Simulation summary

- hydroxylated α-Al2O3(0001), with 15.3 bridging OH per nm², O atom (in a molecule with no bond to the surface; bonded to C and Si; one of 4 alike) of intact adsorbed Si(OEt)4, coverage 0.73 per nm²: HSE06 ΔSCF on r²SCAN+rVV10 geometries (remark: not checked against measurements) O 1s core-level shift (CLS) referenced to O bonded to C and Si in gas-phase tetraethoxysilane -0.54 eV
- a-HfO2/ML-WS2, O atom (bonded to 4 Hf at 2.11 to 2.34 Å; 2.4 Å from the defect's centre; 4.7 Å into the amorphous HfO2 from the interface) at an O vacancy (charge +2; 5.2 Å into the amorphous HfO2 from the interface) in a stack: r²SCAN ΔSCF on HSE06+D3(BJ) geometries (remark: atoms' shifts narrowly missed their lab check; one small model of the interface; includes a wider rearrangement of the stack) O 1s binding energy shift with respect to the same atom without the defect 0.94 eV
- amorphous HfO2 on amorphous In3GaZn2O8, O atom (bonded to 1 H at 0.96 Å and 3 Hf at 2.12 to 2.73 Å; bonded to the added H; 1.6 Å into the amorphous HfO2 from the interface) at interstitial H (charge +1; 0.7 Å into the amorphous HfO2 from the interface) in a stack: r²SCAN ΔSCF on HSE06 geometries (remark: atoms' shifts narrowly missed their lab check; one small model of the interface) O 1s binding energy shift with respect to the same atom without the defect 2.36 eV
- amorphous Hf0.5Zr0.5O2 film on amorphous SiO2, O atom (bonded to 3 Zr at 2.00 to 2.22 Å; 2.2 Å from the defect's centre; 5.2 Å into the amorphous Hf0.5Zr0.5O2 from the interface) at an O vacancy (charge -2; 5.6 Å into the amorphous Hf0.5Zr0.5O2 from the interface) in a stack: PBEsol ΔSCF on HSE06 geometries (remark: atoms' shifts narrowly missed their lab check; one small model of the interface; includes a wider rearrangement of the stack) O 1s binding energy shift with respect to the same atom without the defect -0.45 eV, initial-state O 1s binding energy shift relative to the same atom in the defect-free structure -0.25 eV, final-state component of the O 1s CLS vs. the same atom in the defect-free cell -0.20 eV
- gallium zinc oxide (amorphous, 1 Ga per 1 Zn), O atom (neighbours Ga at 1.85 Å (which has 4 O), Ga at 1.85 Å (4 O), Zn at 2.21 Å (4 O), Zn at 2.36 Å (5 O)), no defects, quench #4: LAK ΔSCF on r²SCAN geometries (remark: not checked against measurements; a learned potential made the glass) oxygen 1s core-level binding energy minus its mean value in the film without defects 0.10 eV
- amorphous Ga2O3, O atom (neighbours Ga at 1.85 Å (which has 4 O), Ga at 1.92 Å (5 O), Ga at 1.95 Å (5 O)), no defects, quench #8: LAK ΔSCF on r²SCAN geometries (remark: not checked against measurements; a learned potential made the glass) oxygen 1s core-level binding energy minus its mean value in the film without defects -0.18 eV
- amorphous In-Ga oxide (In:Ga = 2:1), O atom (neighbours Ga at 1.93 Å (which has 4 O), In at 2.10 Å (6 O), In at 2.17 Å (6 O), In at 2.34 Å (7 O)), defect-free, quenched sample 4: LAK ΔSCF on r²SCAN geometries (remark: not checked against measurements; a learned potential made the glass) oxygen 1s core-level binding energy minus its mean value in the film without defects 0.10 eV
- HfO2/SiO2 on Si(110), O atom (bonded to 2 Si at 1.62 Å with an angle of 138°; 3.3 Å from the defect's centre; 0.3 Å into the amorphous HfO2 from the SiO2/HfO2 interface nearest the channel's lower face) at interstitial H (charge +1; 1.2 Å into the amorphous HfO2 from the SiO2/HfO2 interface nearest the channel's lower face) in a stack: PBEsol ΔSCF on HSE06 geometries (remark: atoms' shifts narrowly missed their lab check; one small model of the interface) O 1s binding energy shift with respect to the same atom without the defect 0.29 eV, initial-state O 1s binding energy shift relative to the same atom in the defect-free structure 0.32 eV, final-state component of the O 1s CLS vs. the same atom in the defect-free cell -0.03 eV
- indium zinc oxide (amorphous, 2 In per 1 Zn), O atom (neighbours In at 2.08 Å (which has 5 O), In at 2.15 Å (6 O), In at 2.19 Å (6 O), In at 2.23 Å (6 O)), no defects, quench #4: HSE06 ΔSCF on r²SCAN geometries (remark: not checked against measurements; a learned potential made the glass) oxygen 1s core-level binding energy minus its mean value in the film without defects 0.08 eV
- amorphous 2:1:1 indium-gallium-zinc oxide, O atom (neighbours Zn at 1.99 Å (which has 4 O), Zn at 2.04 Å (4 O), In at 2.11 Å (4 O), In at 2.23 Å (6 O)), no defects, quench #8: LAK ΔSCF on r²SCAN geometries (remark: not checked against measurements; a learned potential made the glass) oxygen 1s core-level binding energy minus its mean value in the film without defects 0.61 eV
- rhombohedral lanthanum aluminate (#167), complex formed by a vacancy on the aluminum sublattice and an interstitial hydrogen atom (V_Al–H_i), charge -2, atom: O with 1 H at 0.98 Å, 1 Al at 1.93 Å and 4 La at 2.48 to 2.88 Å, 1.0 Å from the defect: PBEsol ΔSCF on r²SCAN geometries (remark: such values missed their lab check) E_B(O 1s) − E_B(O 1s, perfect crystal) 1.26 eV
- monoclinic hafnium oxide, complex formed by hafnium-site calcium and a vacancy on the oxygen sublattice (Ca_Hf–V_O), charge 0, on the O site with 3 Hf at 2.04 to 2.14 Å, atom: O with 2 Hf at 1.97 to 2.06 Å and 1 Ca at 2.19 Å, 2.2 Å from the defect: r²SCAN ΔSCF (remark: such values missed their lab check) O 1s core-level shift relative to the same site in the perfect crystal -0.66 eV, O 1s core-level binding energy shift relative to the average over O sites in the perfect crystal -0.91 eV, initial-state term of ΔE_B(O 1s) (defective minus perfect crystal, same site) -0.67 eV, final-state contribution to the O 1s core-level shift relative to the same site in the perfect crystal 0.01 eV